Simulation summary

Within DFT-r2SCAN, the V3Cr2B6(101) surface (space group Cmmm, #65) (spin polarisation off) is found to have a surface energy of 3.06 J/m2. the weberite-type Na2Te2O7(121) surface was studied in DFT-r2SCAN (remark: may be polar), where its surface energy equals 1.15 J/m2. the TiP-type hafnium phosphide(10-10) surface was studied in DFT-r2SCAN, where its surface energy equals 1.45 J/m2. The (311) surface of Ba2SmSbO6 (space group Fm-3m) was studied in r²SCAN+rVV10 (remark: may be polar), where its surface energy equals 1.66 J/m2. Within r²SCAN+rVV10, the AgCd2InS4(001) surface (space group Cm, #8) (remark: may be polar) is found to have a surface energy of 0.63 J/m2. Within DFT-r2SCAN, the Li5MoO5(22-3) surface (space group C2/m, #12) is found to have a surface energy of 0.65 J/m2. Within DFT-r2SCAN, the stannite-type Cu2FeGeSe4(110) surface (remark: may be polar) is found to have a surface energy of 0.50 J/m2. the Sc7Rh2Se2(010) surface (space group Imm2, #44) was studied in DFT-r2SCAN, where its surface energy equals 0.97 J/m2. Within DFT-r2SCAN, the CuInTeS(110) surface (space group I212121, #24) is found to have a surface energy of 0.36 J/m2. In the lab, ZnTe (F-43m) shows a surface energy of 0.56 J/m² ((110) face, fracture energy, fracture experiments). Within r²SCAN+rVV10, the wurtzite zinc telluride(21-30) surface (space group P63mc, #186) is found to have a surface energy of 0.40 J/m2. the K3V3O8(0001) surface (space group P-3m1, #164) was studied in DFT-r2SCAN, where its surface energy equals 0.41 J/m2. The (21-31) surface of Y6MoO12 (space group R-3) was studied in DFT-r2SCAN, where its surface energy equals 0.95 J/m2. the β-lithium gallate(120) surface was studied in DFT-r2SCAN, where its surface energy equals 1.45 J/m2. the HfTaRe(010) surface (space group Imma, #74) was studied in DFT-r2SCAN, where its surface energy equals 3.10 J/m2. Within r²SCAN+U, the nickel metasilicate(010) surface (space group C2/c, #15) is found to have a surface energy of 1.22 J/m2. The (3-1-21) surface of LiMg8Au6 (space group R-3) was studied in DFT-r2SCAN, where its surface energy equals 0.91 J/m2.